First-principles data

r2SCAN+rVV10 run on amorphous SiO2 with a surface OH density of 4.1 nm⁻², band of the symmetric Si-C stretch of CH3 bonded to Si (mixed with the motion of the slab's own bonds; one mode per cell) at the reacting site after the step O-H* + SiMe3(OEt) → O-SiMe2(OEt)* + CH4, simulation cell of 1.5 nm² (remark: not checked against measurements; one small patch, and a learned potential made the glass; the product may have lower forms; less sure, as it couples to atoms that were held) finished: infrared intensity (per cell, field normal to the surface) = 0.1 km/mol
PBEsol run on O-covered W(110) (2×1, 0.5 ML, threefold hollows), band of the symmetric C-H stretch of CH3 bonded to Si (3 modes per cell) at the reacting site after the step SiMe3(NMe2) → SiMe3* + NMe2*, simulation cell of 1.1 nm² (remark: not checked against measurements; the product may have lower forms) finished: infrared intensity (per cell, field normal to the surface) = 5.0 km/mol
r2SCAN+rVV10 run on bare ruthenium (0001) substrate, band of the antisymmetric C-H stretch of CH3 bonded to three Ru (2 modes per cell) at the reacting site after the step GaMe3 → GaMe2* + Me*, simulation cell of 1.0 nm² (remark: not checked against measurements; the product may have lower forms) finished: infrared intensity (per cell, field normal to the surface) = 0.1 km/mol
PBEsol run on Si(100)-(2×1) with the dangling bond of each dimer atom saturated by H, band of the antisymmetric Hf-N stretch of N bonded to two C and Hf (mixed with the rock of CH3 bonded to C; skeletal bend at N bonded to two C and Hf; one mode per cell) at the reacting site after the step Si-H* + Hf(NEt2)4 → Si-Hf(NEt2)3* + HNEt2, simulation cell of 1.2 nm² (remark: not checked against measurements; the product may have lower forms) finished: infrared intensity (per cell, field normal to the surface) = 0.8 km/mol
rev-vdW-DF2 run on (0001)-oriented β-Si3N4 with 6.0 NH2 and 6.0 NH surface species per nm², band of the N-H stretch of hydrogen-bonded NH2 bonded to Hf and Si (the lower in wavenumber of 2 such; one mode per cell) at the reacting site after the step N-HfCl3* + NH3 → N-HfCl2(NH2)* + HCl (earlier: HfCl4 binds at N-H and loses Cl as HCl), simulation cell of 1.5 nm² (remark: not checked against measurements; the product may have lower forms) finished: infrared intensity (per cell, field normal to the surface) = 19 km/mol
PBEsol run on surface-hydroxylated α-Al2O3(0001) with bridge-bonded OH at an areal density of 15.3 nm⁻², band of the bend of OH bonded to two Al (the 2nd highest in wavenumber of 7 such; 2 modes per cell) at the reacting site before the step O-H* + (O)2MoF4* → (O)3MoF3* + HF (earlier: MoF6 binds at O-H and loses F as HF, then the grafted group loses F as HF to another O-H), simulation cell of 1.4 nm² (remark: not checked against measurements) finished: infrared intensity (per cell, field normal to the surface) = 5.9 km/mol
rev-vdW-DF2 run on otherwise clean Si0.25Ge0.75(001)-2×1, band of the bend of SiH bonded to two Ge and Si (the lower in wavenumber of 2 such; one mode per cell) at the reacting site before the step Cl* + H* → HCl(g) (at neighbouring atoms of two dimers in one row (Si-Cl and Si-H)), 2.5 nm² cell (remark: not checked against measurements) finished: infrared intensity (per cell, field normal to the surface) = 0.0 km/mol
PBEsol run on amorphous InGaZnO4 with a surface OH density of 6.9 nm⁻², band of the Ga-O stretch of OH bonded to Ga (the higher in wavenumber of 2 such; one mode per cell) at the reacting site before the step O-H* + HfCl4 → O-HfCl3* + HCl, simulation cell of 1.2 nm² (remark: not checked against measurements; one small patch, and a learned potential made the glass; rough, from few k-points) finished: infrared intensity (per cell, summed over both in-plane directions) = 82 km/mol
rev-vdW-DF2 run on bare molybdenum (110) substrate, band of the rock of NH2 bonded to two Mo (one mode per cell) at the reacting site before the step NH2* → NH* + H* (earlier: NH2 is adsorbed alone), simulation cell of 1.1 nm² (remark: not checked against measurements) finished: infrared intensity (per cell, field normal to the surface) = 0.0 km/mol
rev-vdW-DF2 run on AlN(10-10) surface with each top-layer Al capped by one OH and each top-layer N by one H, band of the antisymmetric deformation of CH3 bonded to N (12 modes per cell) at the reacting site after the step O-H* + Hf(NMe2)4 → O-Hf(NMe2)3* + HNMe2, simulation cell of 0.9 nm² (remark: not checked against measurements; the product may have lower forms) finished: infrared intensity (per cell, field normal to the surface) = 11 km/mol
rev-vdW-DF2 run on bare iridium (111) substrate, band of the symmetric Ir-C stretch of CH bonded to two C and Ir (one mode per cell) at the reacting site after the step RuCp2 → Ru(C5H5)* + C5H5*, simulation cell of 1.0 nm² (remark: not checked against measurements; the product may have lower forms) finished: infrared intensity (per cell, field normal to the surface) = 0.5 km/mol
PBEsol run on hydroxylated m-HfO2(-111) with 2.3 terminal and 2.3 bridging OH groups per nm², band of the skeletal bend at Hf bonded to six O (mixed with the In-O stretch of O bonded to two Hf and In; symmetric Hf-O stretch of O bonded to two Hf and In; one mode per cell) at the reacting site after the step O-H* + InMe3 → O-InMe2* + CH4, simulation cell of 1.3 nm² (remark: not checked against measurements; another conformer than in r2SCAN+rVV10; noisy force constants; the product may have lower forms; rough, from few k-points) finished: infrared intensity (per cell, summed over both in-plane directions) = 59 km/mol